Computed values

Q: What does optB88-vdW//rev-vdW-DF2 give for the reaction CH2CCCHCHCH* → CH2CCCHCHC* + H* on Rh(211) (remark: not checked against measurements)?
A: The reaction energy (each species adsorbed separately) is -0.25 eV.

Task: estimate the optB88-vdW//rev-vdW-DF2 result for *CHNH2 → *NH2 + *CH on the Si-terminated (111) facet of NiSi2 (remark: not checked against measurements).
Answer: reaction energy (each species adsorbed separately) -0.46 eV